Calculated properties

Q: What does N12 give for Al5As4B2Sb3 in R3m?
A: The V/N is 22.1 Å³/atom.

As measured, MgTe (F-43m) has a band gap of 3.4 eV (zincblende, direct, low temperature).
Task: estimate the r2SCAN meta-GGA result for zincblende magnesium telluride.
Answer: calculated band gap 3.11 eV

Q: What does r2SCAN meta-GGA give for C5CrSi3Ti in P3m1 (biaxially strained by -1% in the (0001) plane)?
A: The maximum atom-resolved spin moment is 1.915 μ_B, the elastic strain energy is 3.311 meV/atom and the mean biaxial stress (tension positive) is -4.846 GPa.

Q: What does r2SCAN meta-GGA give for PtPd3Mn4 in I4/mmm (-3.6% uniaxial strain along [100])?
A: The mean density of states in a window of roughly ±0.4 eV centred on EF is 0.352 states/eV per atom, the Γ-point frequency of the computational cell's topmost phonon branch is 237.7 cm⁻¹, the maximum atom-resolved spin moment is 4.177 μ_B and the uniaxial stress (tension positive) is -4.798 GPa.

Task: estimate the PET-MAD-S 1.6 (machine-learned potential) result for Al2B3P4As in R3m.
Answer: lowest optical phonon frequency at Γ (imaginary shown as negative) 87.20 cm⁻¹

Q: What does DFT (PBEsol) give for BaNbO6Ta in Cm (ε_[001] = +0.75%, uniaxial) (remark: without LO-TO splitting)?
A: The highest Γ-point phonon frequency is 833 cm⁻¹.

Task: estimate the r2SCAN meta-GGA result for Ag2Al6FeMn3 in I4mm (remark: doubtful: the cell isn't fully relaxed).
Answer: formation enthalpy -0.19 eV per atom

Q: What does DFT (PBEsol) give for Be4HgS5 in I-4m2 (ε_[110] = -2%, uniaxial)?
A: The V/N is 15.9 Å³/atom.

Task: estimate the PET-OMat-S (machine-learned potential) result for Al2AsCuS2 in I-4m2.
Answer: GH 36.02 GPa, Young's modulus E in the Hill approximation 93.10 GPa, second-order elastic constant C11 137.1 GPa, second-order elastic constant C12 32.16 GPa, second-order elastic constant C13 58.43 GPa and second-order elastic constant C33 101.4 GPa

Q: What does r2SCAN-L give for MoRuTaV in P4mm (biaxially strained by +0.5% in the (100) plane)?
A: The V/N is 15.3 Å³/atom.

Q: What does PET-OMat-S (machine-learned potential) give for Hf4N in Pm-3m (ε_[001] = -2.25%, uniaxial)?
A: The lowest optical phonon frequency at Γ (imaginary shown as negative) is 105.2 cm⁻¹.

Task: estimate the r2SCAN+D3(BJ)-ATM result for Ba2NbO6Sb in C2/m.
Answer: formation enthalpy -2.69 eV per atom

Q: What does PET-OMAD-S (machine-learned potential) give for ordered GaP0.2Sb0.8 in Cm?
A: The V/N is 26.6 Å³/atom.

Task: estimate the r2SCAN meta-GGA result for Mg4O8SiSn in P3m1.
Answer: electron band mass 0.45 m0

Task: estimate the HSE06 hybrid DFT result for Au2Pt in P-3m1.
Answer: mean density of states in a window of roughly ±0.4 eV centred on EF 0.321 states/eV per atom

Task: estimate the r2SCAN meta-GGA result for Bi6Ca3HfZr2 in C2/m.
Answer: formation enthalpy -0.70 eV per atom

Q: What does HSE06 hybrid DFT give for Co2In3Zr3 in P-62m?
A: The formation enthalpy is -0.28 eV per atom.

Q: What does r2SCAN+rVV10 give for SO3 (sulphur trioxide) in P2_1/c?
A: The calculated direct band gap is 6.216 eV.

Q: What does PET-OMat-S (machine-learned potential) give for Ca2LaLu in P4mm?
A: The V/N is 37.4 Å³/atom.

Task: estimate the DFT (PBEsol) result for Co2NiP6Si3 in C2 ((010) in-plane biaxial strain of +2.4%, no out-of-plane cell relaxation).
Answer: lowest optical phonon frequency at Γ (imaginary shown as negative) 70.87 cm⁻¹

Task: estimate the r2SCAN meta-GGA result for Cu4Ru in R-3m.
Answer: lowest optical phonon frequency at Γ (imaginary shown as negative) 68.36 cm⁻¹

Task: estimate the r2SCAN meta-GGA result for LaYSbC2 in I4mm (on the lattice of LaYSbO2).
Answer: ρλ along the c-axis 15.40 10⁻¹⁶ Ω m²

Task: estimate the DFT (PBEsol) result for SrPbAlTaO6 in F-43m.
Answer: electron band mass 0.42 m0

Q: What does DFT (PBEsol) give for CsI6K4Na in C2/m?
A: The bulk modulus B is 12 GPa.